Q: What does HSE06 ΔSCF on r2SCAN+rVV10 geometries give for a Cl atom (in Cl3MoO; bonded to Mo, and to Hf of the surface; Cl-Mo 2.56 Å, Cl-surface Hf 2.62 Å) of the adsorbed product of the step O-H* + MoOCl4 → O-MoOCl3* + HCl on hydroxyl-covered monoclinic HfO2(-111) with OH densities of 2.3 nm⁻² (terminal) and 2.3 nm⁻² (bridging) (surface coverage 0.76 nm⁻²) (remark: not checked against measurements; the product may have lower forms)?
A: The core-level Cl 2p3/2 binding-energy shift (relative to Cl bonded to Mo in gaseous MoOCl4) is -2.27 eV.

Task: estimate the RPBE ΔSCF on r2SCAN+rVV10 geometries result for a Cl atom (bonded to W, and to Ru of the surface; one of 2 alike) of intact adsorbed WCl5 on bare Ru(0001) (coverage 0.99 per nm²) (remark: not checked against measurements; at best metastable, as a reacted form is lower).
Answer: core-level Cl 2p3/2 binding-energy shift (relative to Cl bonded to H in gaseous HCl, after adding the adsorbate-free surface's work function) -3.61 eV

Q: What does PBEsol ΔSCF on r2SCAN+rVV10 geometries give for a Cl atom (in C3H7Cl2Si; bonded to Si; accepting an H bond from O; one of 2 alike) of reacted Si(nPr)Cl3 (split into C3H7Cl2Si (on O) and Cl (on Si)) on dehydrated amorphous SiO2 surface exposing strained silicon atoms and bearing 1.4 free OH groups per square nanometer (surface coverage 0.69 nm⁻²) (remark: not checked against measurements; one small patch, and a learned potential made the glass; the surface is metastable, as it has a lower form; other products may be lower)?
A: The core-level Cl 2p3/2 binding-energy shift (relative to Cl bonded to Si in gaseous Si(nPr)Cl3) is -0.43 eV.

Task: estimate the HSE06 ΔSCF on r2SCAN+rVV10 geometries result for a Cl atom (in Cl3Ti; bonded to Ti, and to Al of the surface) of reacted TiCl4 (split into Cl3Ti (on Al and O) and Cl (on Al)) on clean a-Al2O3 slab (surface coverage 0.90 nm⁻²) (remark: not checked against measurements; one small patch, and a learned potential made the glass; other products may be lower).
Answer: core-level Cl 2p3/2 binding-energy shift (relative to Cl bonded to Ti in gaseous TiCl4) -0.14 eV

Q: What does r2SCAN ΔSCF on r2SCAN+rVV10 geometries give for a Cl atom (bonded to Nb; Cl-Nb 2.26 Å) of intact adsorbed NbCl5 on dimerized Si(100) (2×1) with a monolayer of H, one on each dimer atom (surface coverage 0.85 nm⁻²) (remark: not checked against measurements; less sure, as electrons probably drifted into a level that the hole pulls down)?
A: The core-level Cl 2p3/2 binding-energy shift (relative to Cl bonded to Nb in gaseous NbCl5, 2.27 Å from its heavy neighbour) is -1.70 eV and the final-state (screening) part of the Cl 2p3/2 shift (relative to Cl bonded to Nb in gaseous NbCl5, 2.27 Å from its heavy neighbour) is -1.44 eV.